| compound | symmetry | case | method | result |
|---|---|---|---|---|
| Ti2WB2 (titanium tungsten boride) | P4/mbm | (100) face, 9.0 Å thin film | r2SCAN | surface energy σ 3.54 J m⁻² |
| TiMoN (titanium molybdenum nitride) | I41md | (110) face, 5.9 Å thin film | LDA | calculated band gap 0.00 eV |